Calculated properties

According to hybrid DFT (HSE06), Zn on Al's site next to interstitial H in α-Al2O3 (space group R-3c) (charge +1, spin 1/2, about C1 symmetry, nucleus: Al with 6 O at 1.83 to 2.11 Å, 1.98 Å from the atom with the most spin) (remark: the isotropic part lacks core polarization) has a smallest-magnitude principal value of the ²⁷Al hyperfine tensor of -10.7 MHz, a principal ²⁷Al hyperfine coupling of second-largest magnitude of -13.2 MHz and a largest-magnitude principal value of the ²⁷Al hyperfine tensor of -13.4 MHz.